monoclinic ZrO2 (P21/c), Cu on Zr's site, charge -2, spin 1/2, about C1 symmetry, nucleus: Zr with 7 O at 1.99 to 2.29 Å, 3.75 Å from the atom with the most spin by DFT-HSE06 (remark: hardly checked against measurements for such a metal; the isotropic part is numerically unsure by about 3 MHz; the isotropic part lacks core polarization) => principal ⁹¹Zr hyperfine value (smallest in size) -3.31 MHz, principal ⁹¹Zr hyperfine value (middle in size) -3.64 MHz, principal ⁹¹Zr hyperfine value (largest in size) -5.78 MHz